Simulation summary

Formula; Space group; Theory; Result
HfRh2Sn2; Pmmn; r²SCAN; "interband contribution to ε_2 at 3 eV 14; interband contribution to ε_2 at 5 eV 13"
Pd6Zn2As; P42/mnm; r²SCAN; "interband contribution to ε_2 at 0.5 eV 89; interband contribution to ε_2 at 0.75 eV 50; interband contribution to ε_2 at 1 eV 27; interband contribution to ε_2 at 1.25 eV 22; interband contribution to ε_2 at 1.5 eV 21; interband contribution to ε_2 at 2 eV 18"
V3W2Mo; Cmmm; r²SCAN; "interband contribution to ε_2 at 3 eV 19; interband contribution to ε_2 at 5 eV 18"
CaRh₂P₂; P3̄m1, No. 164; r²SCAN; "interband contribution to ε_2 at 3 eV 9.2; interband contribution to ε_2 at 5 eV 4.6"
YPt₄Ga₂; P4₂/mnm, No. 136; r²SCAN; "interband contribution to ε_2 at 0.5 eV 45; interband contribution to ε_2 at 0.75 eV 36; interband contribution to ε_2 at 1 eV 26; interband contribution to ε_2 at 1.25 eV 24; interband contribution to ε_2 at 1.5 eV 22; interband contribution to ε_2 at 2 eV 25"
Sr₃Au₄In; Immm, No. 71; r²SCAN; "interband contribution to ε_2 at 0.5 eV 42; interband contribution to ε_2 at 0.75 eV 24; interband contribution to ε_2 at 1 eV 15; interband contribution to ε_2 at 1.25 eV 9.6; interband contribution to ε_2 at 1.5 eV 8.6; interband contribution to ε_2 at 2 eV 6.7"
Y₆SnS₅; C2/m, No. 12; r²SCAN; "interband contribution to ε_2 at 3 eV 6.5; interband contribution to ε_2 at 5 eV 4.5"
Co2Ni; I41/amd; r²SCAN; "interband contribution to ε_2 at 3 eV 18; interband contribution to ε_2 at 5 eV 4.0"
Au₂SiTe₄; I4̄2m, No. 121; r2SCAN+rVV10; "interband contribution to ε_2 at 3 eV 9.2; interband contribution to ε_2 at 5 eV 7.2"
PdAu; P2/m; r²SCAN; "interband contribution to ε_2 at 3 eV 11; interband contribution to ε_2 at 5 eV 5.1"
RhSn₃; Cmce, No. 64; r²SCAN; "interband contribution to ε_2 at 0.5 eV 49; interband contribution to ε_2 at 0.75 eV 39; interband contribution to ε_2 at 1 eV 40; interband contribution to ε_2 at 1.25 eV 42; interband contribution to ε_2 at 1.5 eV 34; interband contribution to ε_2 at 2 eV 30"
Co₂Rh₄GaAl; P4/mmm, No. 123; r²SCAN; "interband contribution to ε_2 at 3 eV 18; interband contribution to ε_2 at 5 eV 6.1"